First-principles data

1. Kr [P63/mmc]: PET-MAD-S 1.6+D3(BJ) (machine-learned potential) energy relative to fcc -0.34 meV atom⁻¹